Calculations on the reaction Si-O + HF → Si-F + H-O of one molecule with one Si-O bond in amorphous SiO2 with one OH group to six Si (modelled as Si36O75H6) (at one 1.61 Å bond picked for a low transition state, with the attacked Si bonded to 4 O, and the leaving O to 2 Si at an angle of 130° to the bond) with r²SCAN+rVV10 (remark: the glass is a bond-switching model; the attacked bond doesn't fully break) yield a calculated zone-centre energy gap of the cell at the reaction's saddle point of 6.20 eV and a calculated Eg(Γ) of the product cell of 6.03 eV.
Calculations on the reaction 2 N (adatoms) → N2(g) (desorption of a group V dimer) at two adatoms in neighbouring hollows (bare N and bare N) on clean AlN(0001) with N adatoms (not counting the cost of moving one adatom there from the 2×2 pattern, 1.00 nm² cell) with r²SCAN+rVV10 (remark: its electronic state is in doubt; the saddle covers only part of the step) yield a zero-point correction to the activation barrier of -0.09 eV.
Calculations on the gas-phase ion-pair formation e⁻ + AlCl2(NMe3) → AlCl(NMe3)⁺ + Cl⁻ + e⁻ with B2GP-PLYP-D3(BJ)//ωB97X-D3(BJ) (remark: not checked against measurements) yield a thermochemical onset at 0 K of 7.03 eV.
Calculations on a 180° domain wall on the (100) plane of Pca2_1 HfO2 (with the tetragonal pattern reversed and the polar layers shifted by half a cell) with HSE06 on r²SCAN+rVV10 geometries (remark: not checked against measurements) yield a calculated Eg (of a single domain, on the supercell's k-mesh) of 6.10 eV, a calculated Eg (with the walls, on the supercell's k-mesh) of 6.00 eV, a VBM shift relative to a single domain of -0.01 eV and a CBO relative to a single domain of -0.12 eV.
Calculations on gaseous AlMe3(PH3) (name: trimethyl(phosphine)aluminium) with ωB97M-V//ωB97X-D3(BJ) (remark: not checked against measurements; the ion is at best metastable) yield a VDE (anion) of 1.09 eV.
With HSE06 (partly with r²SCAN force constants) + T-matrix and Boltzmann transport, we obtain for La_In in cubic indium(III) oxide (C2 site of the In sublattice, no net charge, 1x10^20 defects per cm^3) (remark: the same calculation in r2SCAN missed its lab check) a lattice thermal conductivity reduction at room temperature of 10 % and an extra thermal resistivity at room temperature of 8.8 m K/kW.
Calculations on the gas-phase reaction WHBr3 → WBr2 + HBr with PBE0-D3(BJ) (remark: not checked against measurements; the products need a change of spin) yield a single-step enthalpy barrier at 298 K of 310.3 kJ mol⁻¹ and a single-step entropy of activation, ΔS‡, at 298 K and 1 bar of 24 J/(mol K).
Calculations on Mo(CO)6 adsorbed on a full inhibitor layer of C6H6 (bound by C6H6 → C6H5* + ½ H2; 2.6 per nm²), less one molecule per cell, on clean molybdenum (110) surface (supercell area of 1.54 nm²) with optB88-vdW//r²SCAN+rVV10 (remark: not checked against measurements; the adsorbed molecule has taken so much charge that it has all but reacted) yield an energy of molecular adsorption, with negative values meaning bound of -4.06 eV.
Calculations on a Zn atom (neighbours O at 1.87, 1.94, 2.00 and 2.10 Å; nearest metal Zn at 2.83 Å; 3.14 Å from the defect) at interstitial H (charge 0; as H on metal; nearest metals Zn at 1.7 Å, Zn at 2.0 Å, Zn at 2.0 Å, Zn at 2.7 Å and Zn at 3.1 Å) in amorphous In-Zn-O with In:Zn = 1:3 with HSE06 on r²SCAN geometries (remark: a learned potential made the glass; the structure isn't a minimum in HSE06; this form is never the stable one in HSE06) yield a local s spin magnetization inside the PAW sphere of -0.001 electrons, a p spin population ρp inside the atom's PAW sphere of -0.002 electrons and an on-site d spin population (PAW sphere) of 0.002 electrons.
Calculations on Pd_i in 2H-molybdenum disulphide with HSE06 yield a nearest-neighbor Pd-S distance (charge state 0) of 2.21 Å.
With ωB97M-V//PBE0-D3(BJ), we obtain for the gas-phase reaction Ca(thd)2 → Ca(thd) + thd (thd: 2,2,6,6-tetramethyl-3,5-heptanedionato) (remark: not checked against measurements) a BDE at 298 K of 528.4 kJ mol⁻¹, a Gibbs free energy change of the reaction at 298 K and 1 bar of 461 kJ mol⁻¹, a Gibbs free energy change of the reaction at 500 K and 1 bar of 413 kJ mol⁻¹ and a Gibbs free energy change of the reaction at 700 K and 1 bar of 364 kJ mol⁻¹.
Calculations on an Al atom (bonded to 4 O at 1.76 to 1.81 Å; 3.1 Å from the defect's centre; 1.2 Å into the amorphous Al2O3 from the interface) at an O vacancy (charge 0; 2.0 Å into the amorphous Al2O3 from the interface) in a stack of all-amorphous Al2O3-on-InGaZnO4 stack with r²SCAN ΔSCF on HSE06 geometries (remark: atoms' shifts narrowly missed their lab check; one small model of the interface; includes a wider rearrangement of the stack; the frozen core made Al's shifts 12% off in test molecules; not converged with the cell's size) yield an Al 2p chemical shift from the average binding energy in the bulk-like region of the amorphous Al2O3 in the absence of the defect of 0.39 eV.